CrIr₂ (C2/m, No. 12) / vdW-DF-cx / electronic DOS in a window of about ±0.4 eV centered on the Fermi energy 1.015 states/eV per atom / largest local magnetic moment (spin contribution) 0.822 μB
La₄CuAu₂Ge (Pmm2, No. 25) / HISS / electronic DOS in a window of about ±0.4 eV centered on the Fermi energy 0.720 states/eV per atom / formation energy referenced to the Pmm2 phases of La₄Au₃Ge and La₄Cu₃Ge 0.778 meV per atom